First-principles data

H diffusion along the Cu(111)/Si-terminated 3C-SiC(111) coincidence interface, commensurate 13:9 interface supercell, rotated 13.9°, SiC strained -1.4%/-1.4%
functional: RPBE
remark: the same calculation in r2SCAN missed its lab check; an idealized interface
excess energy of H on a substitutional site over the most favorable H configuration there: 0.33 eV
relative stability of the H interstitial (energy above the lowest-energy H state there): 0.00 eV

H diffusion along the coincidence interface of Mo(110) with Ti-terminated TiN(111), commensurate 14:13 interface supercell, rotated 0.8°, TiN strained 0.2%/-2.7%
functional: RPBE
remark: the same calculation in r2SCAN missed its lab check; an idealized interface
excess energy of H on a substitutional site over the most favorable H configuration there: 2.34 eV
relative stability of the H interstitial (energy above the lowest-energy H state there): 0.00 eV

diffusive transport of hydrogen along the Σ3[1-10](111) symmetric tilt GB in aluminum (fcc)
functional: DFT (r2SCAN)
remark: this method missed its lab check
excess energy of H on a substitutional site over the most favorable H configuration there: 0.29 eV
relative stability of the H interstitial (energy above the lowest-energy H state there): 0.00 eV

H diffusion along the (21-31) twin boundary in hcp Ru
functional: DFT (r2SCAN)
remark: this method missed its lab check
excess energy of H on a substitutional site over the most favorable H configuration there: 1.31 eV
relative stability of the H interstitial (energy above the lowest-energy H state there): 0.00 eV

H interface diffusion at the Ir(111) ∥ α-Al$_2$O$_3$(0001) CSL interface (Al-terminated), commensurate 3:1 interface supercell, rotated 30°, Al$_2$O$_3$ strained -1.1%/-1.1%
functional: DFT (PBEsol)
remark: the same calculation in r2SCAN missed its lab check; an idealized interface; the cell's two interfaces act on each other across the thin layer
excess energy of H on a substitutional site over the most favorable H configuration there: 0.82 eV
relative stability of the H interstitial (energy above the lowest-energy H state there): 0.00 eV

hydrogen interfacial diffusion at the coincidence-lattice interface of Cu(111) against Ru(0001), 13:12 lattice match, 16.1° rotation, strains of -2.7% and -2.7% in Ru
functional: RPBE
remark: the same calculation in r2SCAN missed its lab check; an idealized interface
excess energy of H on a substitutional site over the most favorable H configuration there: 0.08 eV
relative stability of the H interstitial (energy above the lowest-energy H state there): 0.00 eV